A (110) slab of cubic Hf1 Pd1 Rh1 Sn1 [F-43m, #216] (4.6 Å thick film) was studied in DFT-HSE06, where its theoretical band gap equals 0.00 eV.
Within optB86b-vdW, tetragonal Hf1 Ni1 Si2 Ti1 [I-4m2, #119] is found to have a theoretical band gap of 0.00 eV.
A (100) slab of orthorhombic O1 Sr1 Te1 Zn1 [Cmc2_1, #36] (6.4 Å thick film) was studied in HISS, where its theoretical band gap equals 3.49 eV.
monoclinic Ge3 Si5 Sn2 [Cm, #8] was studied in rSCAN, where its theoretical band gap equals 0.29 eV.
orthorhombic Si2 Ta1 Zr3 [Fmm2, #42] was studied in DFT-HSE06, where its theoretical band gap equals 0.00 eV.
Within HISS, a sheet of tetragonal H4 I1 N1 [P4/nmm, #129] (1L) is found to have a theoretical band gap of 5.77 eV.
A (010) slab of monoclinic C2 N2 Ti3 V1 [C2/m, #12] (7.5 Å thick film) was studied in DFT (LDA), where its theoretical band gap equals 0.00 eV.
Within DFT-HSE06, tetragonal La1 Ni1 Sc2 [P4/mmm, #123] is found to have a theoretical band gap of 0.00 eV.
The (100) surface of InGa3 [I4/mmm] (6.1 Å film) was studied in DFT-r2SCAN, where its theoretical band gap equals 0.00 eV.
A (010) slab of orthorhombic Ca2 Cu1 Ni1 Sn4 [Amm2, #38] (8.7 Å thick film) was studied in DFT-PBEsol, where its theoretical band gap equals 0.00 eV.
A (100) slab of monoclinic K1 Rb1 S4 Sb2 [C2, #5] (7.6 Å thick film) was studied in DFT-HSE06, where its theoretical band gap equals 2.65 eV.
Within r2SCAN+SOC, a (110) slab of monoclinic Ag1 Au4 [C2/m, #12] (10.3 Å thick film) is found to have a theoretical band gap of 0.00 eV.
Within HSE12s, a (010) slab of orthorhombic Be1 S2 Zn1 [Pmn2_1, #31] (21.7 Å thick film) is found to have a theoretical band gap of 3.92 eV.
Within BLYP, monoclinic Cd3 S2 Se4 Te2 Zn5 [Cm, #8] is found to have a theoretical band gap of 0.37 eV.
Within DFT-r2SCAN, a (10-11) slab of rhombohedral O12 Sc6 Te1 [R-3, #148] (11.8 Å thick film) is found to have a theoretical band gap of 3.51 eV.
Within vdW-DF-cx, AlB2-type HfB2 [P6/mmm] is found to have a theoretical band gap of 0.00 eV. In the lab, it shows a band gap of 0 eV (a metal, no gap).